DFT (r2SCAN) gives interstitial O in 4H-SiC (P63mc) (in its lowest form at each charge) (remark: not checked against measurements) a lowest eigenvalue of the elastic dipole tensor in charge state 0 (positive for lattice expansion) of 2.9 eV, a second-largest principal component of the elastic dipole tensor for charge state 0 (positive if the defect expands the lattice) of 7.9 eV and a P_1 in the 0 charge state (elastic dipole principal values ordered P_1 ≥ P_2 ≥ P_3, positive for dilatation of the crystal) of 31.6 eV.
hybrid DFT (HSE06) gives a missing hafnium atom (V_Hf) in HfO2 (Pca2_1) (in its lowest form at each charge) (remark: a doubtful state; not checked against measurements) a lowest principal value of the defect elastic dipole, q = -4, Fermi energy at the valence-band maximum (expansion positive) of 7.5 eV, a middle eigenvalue of the elastic dipole tensor, charge state -4, E_F at the valence band maximum (positive for lattice expansion) of 20.0 eV and a maximum eigenvalue of the elastic dipole tensor P_ij for q = -4 and E_F = E_VBM (positive = expansive) of 20.7 eV.